Simulation summary

1. freestanding Hf0.5Zr0.5O2 membrane with (-111) faces and 2 cation layers, derived from the monoclinic P21/c polymorph, Hf/Zr in alternate layers, double-sided adsorption, 4 H2O per side, cell area 44 Å²: r2SCAN+rVV10 (remark: not checked against measurements) mean cation q_Bader (cation layer 1 from the surface, two-face average) 2.67 e
2. clean W(110), periodic surface cell, 0.85 nm² in area: rev-vdW-DF2//r2SCAN+rVV10 work function (WF) 5.00 eV
3. copper dialuminide [I4/mcm], Ti-on-Al substitution (TiAl): RPBE on r2SCAN geometries (remark: not checked against measurements) Ti impurity formation energy, referenced to bulk Ti and bulk Al -0.19 eV
4. breakdown of CHC(O)CCO already adsorbed on iridium (211) into CHC(C)O* and CO*: harmonic transition-state theory on optB88-vdW//rev-vdW-DF2 (remark: the same calculation in rev-vdW-DF2 missed its lab check on barriers) log10 of the forward rate constant in s⁻¹ at 200 °C 8.8, log10 of the forward rate constant in s⁻¹ at 300 °C 9.6, log10 of the forward rate constant in s⁻¹ at 400 °C 10.2, log10(k_rev/s⁻¹) at 300 °C, per site at unit coverages -6.6
5. gas-phase dissociation CH2NHMe⁺ → CH2=NH + CH3⁺, parent molecule: methylaminomethyl radical: ωB97M-V//ωB97X-D3(BJ) (remark: not checked against measurements) 0 K dissociation energy 4.81 eV
6. RhI(a) → Rh(a) + I(a) dissociation step on the Rh(111) facet: RPBE//rev-vdW-DF2 energy barrier for the surface reaction from the adsorbed initial state 0.19 eV
7. silicon-I, F at an interstitial site next to substitutional Au (F(i)–Au(Si)), charge 0, spin 1, about Cs symmetry, nucleus: Au with 5 Si at 2.41 to 2.96 Å and 1 F at 2.50 Å, part of the defect, 2.41 Å from the atom with the most spin: DFT-HSE06 (remark: transition-metal guests' couplings missed their lab check; the ground state is unsure; the orbital term is left out, and may be large) A(¹⁹⁷Au) principal value (smallest in magnitude) -64.1 MHz, middle-magnitude ¹⁹⁷Au hyperfine A-tensor eigenvalue -64.4 MHz, largest-magnitude principal value of the ¹⁹⁷Au hyperfine tensor -88.9 MHz, core-polarization part of the isotropic ¹⁹⁷Au hyperfine coupling -3.38 MHz
8. heavily doped Si (Fd-3m) with Ga substituting for 1.85% of the host atoms (9.2×10²⁰ cm⁻³), periodic charge-neutral doping, pristine r2SCAN lattice constants, SOC not included: DFT-r2SCAN (remark: not checked against measurements) band velocity at EF normalised to the undoped value after correction for band folding by the dopant array 0.99, retained spectral weight (unfolded band, Fermi surface) 87 %, gallium admixture in the band at the Fermi energy 8.2 %, projection of the pristine host band onto the atom the dopant replaces, at the Fermi surface 1.9 %
9. OH-terminated amorphous SiO2 (4.1 OH nm⁻²), reaction nPrCOOH → C4H7O2* + H* (by O-H scission, opening one of the surface's Si-O bonds; nPrCOOH = butanoic acid), lateral cell area 1.45 nm², under 10 Pa of gas: transition-state theory on optB88-vdW//r2SCAN+rVV10 (remark: r2SCAN+rVV10 missed its lab check on sticking probabilities; one patch of a glass that a learned potential made; the product can fall back, so it assumes a further step that takes 1 s; the slab has a lower form; with estimated vibrations) log10 of the net rate per site in s⁻¹ at 150 °C, ignoring competing reactions -7.2, log10 of the net rate per site in s⁻¹ at 250 °C, ignoring competing reactions -6.8, log10 of the net rate per site in s⁻¹ at 350 °C, ignoring competing reactions -8.1, log10 of the net rate per site in s⁻¹ at 450 °C, ignoring competing reactions -9.0
10. dinickel silicide [Pnma], Si self-interstitial (Si(i)): RPBE (remark: the same calculation in r2SCAN missed its lab check on diffusion in compounds; its lowest form is Si on Ni's site plus Ni interstitial) migration energy Em (∥ c) 0.79 eV, activation energy for diffusion along c (formation + migration), stoichiometric crystal at 300 °C 4.62 eV, transition-state energy for migration along the c axis, referenced to the unreconstructed defect 0.36 eV
11. Al–ligand bond scission on Al-terminated Al3Ti(110) (Al(CH3CH(CH3)O)(C2H5)* → Al(C2H5)* + CH3CH(CH3)O*): RPBE//rev-vdW-DF2 (remark: this method puts whole depositions too far uphill) ΔE of reaction with adsorbates at infinite separation 0.27 eV
12. the gas-phase dissociation MoOF → MoF + O: r2SCAN-D4//ωB97X-D3(BJ) (remark: not checked against measurements) D_0 6.52 eV